Simulation summary

BaZnO2(0001) deposited on BaCu2O2(100) by r2SCAN+rVV10 -> work of separation per unit area 1.10 J m-2, interface dipole Δ 0.37 eV
TaAs(001) deposited on W5Si3(100) by r2SCAN+rVV10 (remark: the work of separation and contact potential missed their lab checks) -> work of separation per unit area 2.48 J m-2, contact potential difference Φ(TaAs) − Φ(W5Si3) -0.06 eV